tetragonal (P42/nmc) Hf0.5Zr0.5O2 with Gd on 12.5% of the cation sites, Si on 6.25% of the cation sites and compensating vacancies on 3.12% of the O sites, stress-free, one quasi-random Hf13Zr13Gd4Si2O62 cell / r²SCAN+rVV10 (remark: the tetragonal cell is distorted, and is tetragonal only on average) / mean bond distance of Si to its bonded neighbours: 1.659 Å